First-principles data

With r2SCAN, we obtain for Pb substituting for Sn (6-fold site) in Sn3As2Se6 (P-3) (1 in 9) a unit-cell edge length a of 7.325 Å, a c-axis lattice parameter of 6.812 Å, a mean dopant–neighbour distance over the 6 closest atoms of 3.071 Å and a change in cell volume per atom of 0.858 %.

With PBEsol, we obtain for the (1 0 0) surface of orthorhombic Sn₂PtPd₂ (Cmc2₁, #36) (8.6 Å thick) a work function of 4.66 eV.